Simulation summary

NbZrN₂ (space group P3m1)
functional: LDA (VWN)
DOS within ~0.4 eV of E_F: 0.411 states/eV per atom

nonacobalt octasulfide (space group Fm3̄m), +1.5% biaxial strain parallel to (001)
functional: DFT-PBE
DOS within ~0.4 eV of E_F: 0.484 states/eV per atom
strain energy: 4.294 meV/atom
average in-plane stress (tensile positive): 3.354 GPa

Mo₂HfN₃ (space group P6̄m2), -2.4% biaxial strain parallel to (0001)
functional: DFT-PBEsol
DOS within ~0.4 eV of E_F: 0.375 states/eV per atom
strain energy: 24.61 meV/atom
average in-plane stress (tensile positive): -16.27 GPa

PbSnAg₅O₆ (space group P312)
functional: RPBE
DOS within ~0.4 eV of E_F: 0.124 states/eV per atom

PdIrMn₂ (space group C2/m)
functional: DFT-PBEsol
DOS within ~0.4 eV of E_F: 0.992 states/eV per atom
max. atomic spin moment m_s: 3.081 Bohr magnetons

AlCuAgCo (space group I4̄m2), +2% biaxial strain parallel to (001)
functional: DFT-PBE
DOS within ~0.4 eV of E_F: 0.844 states/eV per atom
max. atomic spin moment m_s: 1.118 Bohr magnetons

NiCo₂RuSi₈ (space group Pmmm)
functional: r2SCAN+rVV10
DOS within ~0.4 eV of E_F: 0.307 states/eV per atom

Sn₂Cu₂AgNi₃ (space group Cmmm)
functional: DFT-PBE
DOS within ~0.4 eV of E_F: 0.514 states/eV per atom

Pd₄Y₃ (space group R3̄), pressurized to 4 GPa
functional: DFT-r2SCAN
DOS within ~0.4 eV of E_F: 0.476 states/eV per atom

Al₈Fe₄Gd (space group I4/mmm), -0.8% biaxial strain parallel to (001)
functional: DFT-PBEsol
DOS within ~0.4 eV of E_F: 0.585 states/eV per atom
spin polarization near the Fermi level: -27.06 %
max. atomic spin moment m_s: 6.905 Bohr magnetons
strain energy: 1.864 meV/atom
average in-plane stress (tensile positive): -2.549 GPa

Co2GeO4 (space group Fd-3m)
functional: WC
DOS within ~0.4 eV of E_F: 0.624 states/eV per atom
spin polarization near the Fermi level: -97.50 %
max. atomic spin moment m_s: 2.535 Bohr magnetons
experimental value: ordered moment 3.2 μB (cubic, for Co, 4.2 K)

CoNi2B3 (space group Amm2)
functional: DFT (LDA)
DOS within ~0.4 eV of E_F: 0.410 states/eV per atom

ReMo₂TiS₈ (space group Imm2)
functional: optB88-vdW
DOS within ~0.4 eV of E_F: 0.180 states/eV per atom

NbMo₂VO₈ (space group Pmmm), pressurized to 3 GPa
functional: DFT-r2SCAN
remark: doubtful
DOS within ~0.4 eV of E_F: 0.577 states/eV per atom

Ru₃NbO₈ (space group R3̄), uniaxially strained by -2.4% along [11̄00]
functional: DFT-PBEsol
DOS within ~0.4 eV of E_F: 0.661 states/eV per atom

Sb (space group P4/mmm)
functional: DFT-PBE
DOS within ~0.4 eV of E_F: 0.542 states/eV per atom